DFT-HSE06 run on monoclinic ZrO2 (space group P21/c), interstitial H next to interstitial H, charge -1, spin 1/2, about C1 symmetry, nucleus: Zr with 7 O at 2.06 to 2.28 Å, 3.32 Å from the atom with the most spin (remark: hardly checked against measurements for such a metal; this charge is never the stable one; the orbital term is left out, and may be large; the isotropic part lacks core polarization) finished: ⁹¹Zr anisotropic hyperfine coupling constant b (A∥ = a + 2b) = -1.21 MHz
PBEsol on HSE06 geometries run on HfZrO4 (space group Pc), Ti on Hf's site, polar orthorhombic phase, Hf and Zr in alternate (001) planes, charge -2, spin 1, about C1 symmetry, nucleus: Zr with 7 O at 2.05 to 2.34 Å, 3.38 Å from the atom with the most spin (remark: hardly checked against measurements for such a metal; the isotropic part lacks core polarization) finished: ⁹¹Zr anisotropic hyperfine coupling constant b (A∥ = a + 2b) = -0.56 MHz